crystal  case  theory  remark  barrier to domain-wall motion in the defect-free reference, same wall area [eV]
V_O point defect at the 180° DW on (100) in o-Hf<sub>0.5</sub>Zr<sub>0.5</sub>O<sub>2</sub> (Pca2_1)  same sign of tetragonal distortion in both domains, no polar-layer offset, cations layered along [001], defect of charge +2 at fractional coordinates (0.25, 0.25, 0.25) of the paraelectric parent, 4-coordinated oxygen site, wall area 51 Å² per defect, oxygen stays within its cation tetrahedron as the wall moves  r2SCAN on r2SCAN+rVV10 geometries  not checked against measurements; depends on the cell's width  0.292